Calculated properties

Formula	Space group	System	Method	Remark	Result
AlIn₃P₂As₂	#5	neutral Al_As, cell size N_atoms = 32	HSE03	-	theoretical occupied-unoccupied gap 0.000 eV; largest local magnetic moment (spin contribution) 0.000 μB
Tl2Cu2GeTe4	Fmm2	neutral Ge-on-Tl antisite, 36-atom cell	SOGGA	-	theoretical occupied-unoccupied gap 0.000 eV
CaF2	Pnma	Ce substituting for Ca, 1 in 8	RS-DDH	-	theoretical occupied-unoccupied gap 2.928 eV; total spin magnetic moment of the cell 2 μB; largest local magnetic moment (spin contribution) 1.468 μB
CsNaPH	P3m1	Ge substituting for P, 25% Ge	HSE03	doubtful: the cells may differ in a second way, such as a distortion that only some of them made, so their differences needn't come from the stated change	theoretical occupied-unoccupied gap 0.317 eV
Ga5PAs2Sb2	P1	-	LDA	-	theoretical occupied-unoccupied gap 0.000 eV
α-V₂O₅	#59	Cu_V, on 1 of 8 sublattice sites	PBE0	-	theoretical occupied-unoccupied gap 2.546 eV; total spin magnetic moment of the cell 2 μB; largest local magnetic moment (spin contribution) 1.327 μB
ordered Sr₀.₈Ca₀.₂S	#139	neutral Hᵢ, cell size N_atoms = 30	DSH	-	theoretical occupied-unoccupied gap 2.417 eV; total spin magnetic moment of the cell 1 μB; largest local magnetic moment (spin contribution) 0.544 μB
kesterite SnZnCu₂Se₄	-	Co_Cu (site 1 of 2), on 1 of 8 sublattice sites	r²SCAN+rVV10	doubtful: the moment doesn't fit the electron count, so bands are partly filled on this k-mesh	theoretical occupied-unoccupied gap 0.000 eV
pyrite-type PdN₂	-	Cd_Pd, Cd doping level: 25%	r²SCAN+D3(BJ)+SOC	-	theoretical occupied-unoccupied gap 0.000 eV
ZnSnPSb	I212121	Pb substituting for Sn, 1 in 8	r²SCAN+rVV10	-	theoretical occupied-unoccupied gap 0.000 eV
CdPb₃SeTe₃	#47	neutral Pb_Te (site 1 of 2), cell size N_atoms = 32	mBEEF	doubtful: the moment doesn't fit the electron count, so bands are partly filled on this k-mesh	theoretical occupied-unoccupied gap 0.000 eV
HgRbSbSe₃	#14	Al_Hg, on 1 of 4 sublattice sites	HSE06	-	theoretical occupied-unoccupied gap 0.000 eV